DFT results

[DFT-HSE06] HfGeO₄ (space group P4/nbm): onset energy of strong light absorption (abs. coeff. 10/μm) = 5.985 eV, reflectivity at 589 nm = 11.39 %, index of refraction at 589 nm = 2.018, optical extinction coefficient at a wavelength of 589 nm = 0.000, index of refraction at 193 nm = 2.406, optical extinction coefficient at a wavelength of 193 nm = 0.151
[r2SCAN+rVV10] NiAg₂Cu₄ (space group I4mm), (100) surface plane, 5.5 Å film: average DOS within approximately ±0.2 eV of the Fermi level = 0.497 states/eV per atom
[vdW-DF3-opt2] La₃Au₂As₄ (space group C2/m), (110) surface plane, 7.9 Å film: work function Φ = 4.10 eV
[PBEsol+DMFT] angelellite (Fe₄As₂O₁₁), neutral iron vacancy defect (site 2 of 2), 34-atom cell (remark: not the ground state): largest long-lived d-shell local moment in the paramagnetic state = 4.716 μB, largest instantaneous d-shell magnetic moment = 4.742 μB
[DFT-HSE06] Sc₂Pt₉Zn (space group P4/mmm), neutral hydrogen in an interstitial position, 24-atom cell: average DOS within approximately ±0.4 eV of the Fermi level = 0.495 states/eV per atom
[PBEsol+DMFT] HfTi2Al4 (space group I4/mmm): largest long-lived d-shell local moment in the paramagnetic state = 0.256 μB, largest instantaneous d-shell magnetic moment = 1.663 μB, quasi-particle mass in units of the bare band mass = 1.177
[DFT-HSE06] wurtzite GaAs (space group P6₃mc): calculated widest band gap in the vicinity of the Fermi level = 1.284 eV, calculated energy separation between the highest filled and lowest empty states = 1.284 eV; vs observed: GaAs (cubic, F-43m): band gap = 1.4 eV (298 K)
[optB88-vdW] Y4Ir4Ga (space group C2/m), neutral Ir interstitial, 27-atom cell: average DOS within approximately ±0.4 eV of the Fermi level = 0.573 states/eV per atom
[r2SCAN+D3(BJ)] V₅Al₄ (space group I4/mmm), (110) surface plane, 6.1 Å film: work function Φ = 4.60 eV
[DFT-r2SCAN] Ir₅InGa₄ (space group P4/mmm), (110) surface plane, 4.2 Å film: surface energy = 1.71 J m⁻²
[DFT-r2SCAN] ZrTa5Mo6 (space group Immm), (001) surface, 13.6 Å film: work function Φ = 4.74 eV
[DFT-r2SCAN] Y4Pd2Ag (space group R-3m), Co substituting for Pd, 1 in 8: lattice parameter a = 4.977 Å, cell parameter along the c axis = 23.80 Å, doped-site bond distance d_avg, averaged over the 8 nearest neighbours = 2.907 Å, volume change per atom = -1.300 %
[PET-OMAD-S (machine-learned potential)] LaY₃As₄ (space group Cmmm), neutral yttrium-on-lanthanum antisite defect, 32-atom cell, from the pure elements: formation energy E_f = -0.48 eV
[DFT-PBEsol] SnGeSeTe (space group R3m): calculated band gap = 0.22 eV
[MS-B86bl] Pt₄S₃Se₃Te₂ (space group P1): average DOS within approximately ±0.4 eV of the Fermi level = 0.274 states/eV per atom
[DFT-PBEsol] Ta₃Ti₂VC₆ (space group P1̄), tin substitutional on tantalum (site 2 of 2), 1 in 6: substitutional energy = 6.24 eV
[HISS] Sn₂O₃ (space group C2/m), 2D form, 1 layer: calculated band gap = 3.16 eV
[DFT-PBEsol] Mn₂AlO₆, (101̄0)-oriented film, about 8 Å thick (on the ordered crystal's own axes): work function Φ = 6.00 eV
[MACE-MPA-0 (machine-learned potential)] Ca6PdSb2 (space group P-62m): formation enthalpy = -0.76 eV per atom
[optB88-vdW] LiInP2O7 (space group P21), Mg substituting for Li, 1 in 6 (remark: doubtful: it includes the strain energy of another functional's geometry): substitutional energy = 0.92 eV
[DFT-HSE06] MgPd₄In₃ (space group I4/mmm), aluminum substitutional on magnesium, 1 in 4: average DOS within approximately ±0.4 eV of the Fermi level = 0.266 states/eV per atom
[DFT-HSE06] Ir₂AuZn₃ (space group P4/mmm), magnesium substitutional on zinc (next to 4 Au, 4 Ir and 6 Zn), 1 in 12: substitutional energy = -0.49 eV
[DFT-HSE06] ZnNbF₆ (space group P312), (112̄0) surface plane, 10.0 Å film: work function Φ = 5.33 eV
[DFT-PBEsol] Mg₃Zn₂CdSe₃Te₃ (space group Cm): average high-frequency dielectric constant = 6.657, isotropically averaged refractive index n(λ → ∞) = 2.580
[DFT-r2SCAN] Rb₂TeN₂ (space group C2/c), neutral tellurium vacancy defect, 30-atom cell, from the pure elements (remark: doubtful): formation energy E_f = 3.53 eV
[DFT-HSE06] ScPd₄Au₅ (space group P1̄): calculated band gap = 0.00 eV
[DFT-PBEsol] Zn₃TlInSe₆ (space group R3): formation enthalpy = -0.50 eV per atom
[DFT-r2SCAN] InGa₄PSb₄ (space group R3m), (112̄0) surface plane, 8.6 Å film: surface energy = 0.45 J m⁻²
[DFT-PBEsol] Ti₆PtGe₂ (space group P6̄2m), (101̄0) surface plane, 6.2 Å film: work function Φ = 4.19 eV
[DFT-HSE06] CrP₂ (space group C2/m), (100) surface plane, 14.1 Å film: average DOS within approximately ±0.2 eV of the Fermi level = 0.190 states/eV per atom
[DFT-r2SCAN] Cs₂Rb₂Na₄SeS₃ (space group I4mm): formation enthalpy = -1.29 eV per atom
[PBEsol+D3(BJ)] Lu₃Te₂SeH₃ (space group R32): calculated band gap = 1.30 eV